Calculated properties

When the reaction [CHO2]* + Ru(tmm)(CO)3 → [CHO2]Ru(tmm)(CO)2* + CO (Ru(tmm)(CO)3 = tricarbonyl(trimethylenemethane)ruthenium) at a full inhibitor layer of HCOOH (bound by HCOOH + OH* → CHO2* + H2O; 1.4 per nm²) on amorphous SiO2 with a methylated surface, used as a model of SiOCH, having 2.8 Si-CH3 and 1.4 OH per square nanometer (1.45 nm² supercell) is calculated with rev-vdW-DF2//r2SCAN+rVV10 (remark: not checked against measurements; an unconfirmed saddle; one patch of a glass that a learned potential made; the slab may have a lower form), the apparent barrier (transition state vs. separated reactants) is 1.48 eV and the transition-state energy relative to the adsorbed state is 1.90 eV.

When gaseous IrCp(CO)(OH2) (name: aqua(carbonyl)(cyclopentadienyl)iridium) is calculated with binary-encounter-Bethe (BEB) theory on Hartree-Fock orbitals with an ωB97M-V threshold (remark: not checked against measurements; Hartree-Fock's electronic state may differ from DFT's), the total electron ionization cross section at 50 eV is 21.1 Å², the total electron ionization cross section at 70 eV is 22.4 Å², the total electron ionization cross section at 100 eV is 22.0 Å², the total electron ionization cross section at 200 eV is 17.8 Å², the total electron ionization cross section at 500 eV is 10.6 Å² and the total electron ionization cross section at 1000 eV is 6.50 Å².

When Fe on the Ti site at the 180° ferroelectric domain wall on the (100) plane in tetragonal BaTiO3 (a, b lattice-matched to SrTiO3, defect charge -1 e, position (0.5, 0.5, 0.5) in fractions of the non-polar parent unit cell, 1 defect/65 Å² of domain wall, wall constrained to stay flat while moving) is calculated with LDA on r2SCAN+rVV10 geometries (remark: not checked against measurements; may not be converged with the cell's length), the activation energy for motion of an equal area of pristine domain wall is 0.350 eV.

We ran r2SCAN meta-GGA on a Ga atom (bonded to 4 O; to 5 O without the defect; 2.25 Å from the defect) at an O vacancy (charge 0; the missing O was bonded to 1 In and 3 Ga; nearest metals In at 1.8 Å, Ga at 2.0 Å, Ga at 2.3 Å, Ga at 2.3 Å and Zn at 3.5 Å) in a-InGaZnO (In:Ga:Zn = 2:3:1) (remark: not checked against measurements; a learned potential made the glass; with the core hole its sign may differ) and found that its initial-state Ga 1s binding energy relative to the average for gallium in the defect-free film is 0.07 eV and its ΔE_B(Ga 1s, initial state) with respect to the same site in the defect-free cell is 0.26 eV.

We ran r2SCAN+rVV10 on pseudomorphic Pd on TiN(111) with a full monolayer of O on the next N sites (remark: this method missed its lab check on wetting; an idealized termination) and found that its monolayer binding energy per adatom, relative to atoms in vacuum, for the first ML (> 0 if bound) is 2.98 eV.

We ran DFT (PBEsol) on a single layer of Ga2Se3 adopting an α-In2Se3-type lattice (at -1% biaxial strain, in a form with sixfold metals and the middle anion centred (AbCaB), on the polar form's lattice) (remark: not checked against measurements; the gap closes away from the polar form, so it's sensitive to the k-mesh) and found that its energy relative to the polar phase is 311.58 meV per 5-atom cell.

We ran transition-state theory on r2SCAN+rVV10 on the reaction Hf(NMe2)4 → C8H23HfN4* + H* (by C-H scission; Hf(NMe2)4 = tetrakis(dimethylamido)hafnium) at a full inhibitor layer of 2,2,6,6-tetramethyl-3,5-heptanedione (enol) (bound by Hthd → C11H19O2* + ½ H2; 1.3 per nm²), less one molecule per cell, on Cu (111), bare (in-plane cell area 1.48 nm², pressure of the gas 10 Pa) (remark: not checked against measurements; with estimated vibrations) and found that its Arrhenius parameter E_a for the rate constant from the adsorbed state at 250 °C is 0.93 eV, its base-10 logarithm of the Arrhenius A factor for reaction from the adsorbed precursor state in s⁻¹ at 250 °C is 13.1, its decadic logarithm of the rate coefficient in s⁻¹ for reaction out of the adsorbed state at 250 °C is 4.1, its common logarithm of the rate coefficient for the reverse process (per second) at 250 °C is 6.3 and its log10 of the reactive uptake coefficient at 250 °C is -0.8.

When a metal with a share of the trapped electrons at an O vacancy holding one H (charge -1; with two electrons trapped on metals) in a-InGaZnO (In:Ga:Zn = 2:1:2) is calculated with HSE06 on r2SCAN geometries (remark: such values missed their lab check, which had only other elements; a learned potential made the glass; some sites may ionize in a larger cell; some sites aren't minima in HSE06; some sites include a lasting rearrangement of the glass; most sites are probably less stable than at charge +1), the mean magnitude of the ¹¹⁵In quadrupolar coupling constant C_Q over 10 sites where that atom is In is 267 MHz, the min abs(C_Q) for ¹¹⁵In over 10 sites where that atom is In is 173 MHz, the maximum magnitude of the ¹¹⁵In quadrupolar coupling constant C_Q over 10 In sites is 416 MHz and the 1σ variation over 10 In sites in the unsigned ¹¹⁵In NMR quadrupolar coupling C_Q is 79 MHz.